DFT results

Within HSE06, an oxygen–zirconium divacancy in HfZrO4 (hafnium zirconium oxide) [Pc] (polar orthorhombic phase, Hf and Zr in alternate (001) planes, charge -1, spin 1/2, on the O site with 1 Hf and 2 Zr at a mean 2.11 Å, about C1 symmetry, nucleus: Zr with 8 O at 2.04 to 2.73 Å, 2.73 Å from the atom with the most spin) (remark: this charge is never the stable one; the isotropic part is numerically unsure by about 3 MHz; the isotropic part lacks core polarization) is found to have a ⁹¹Zr principal hyperfine coupling constant of smallest magnitude of 4.23 MHz, an A(⁹¹Zr) principal value (middle in magnitude) of 4.75 MHz and a ⁹¹Zr principal hyperfine coupling constant of largest magnitude of 5.28 MHz.
Within HSE06, an As dopant on an O site in monoclinic ZrO2 (charge +2, spin 1/2, on the O site with 3 Zr at a mean 2.09 Å, about C1 symmetry, nucleus: Zr with 6 O at 2.03 to 2.34 Å and 1 As at 2.86 Å, 2.86 Å from the atom with the most spin) (remark: this charge is never the stable one; the isotropic part is numerically unsure by about 3 MHz; the isotropic part lacks core polarization) is found to have a ⁹¹Zr principal hyperfine coupling constant of smallest magnitude of -28.6 MHz, an A(⁹¹Zr) principal value (middle in magnitude) of -30.6 MHz and a ⁹¹Zr principal hyperfine coupling constant of largest magnitude of -59.8 MHz.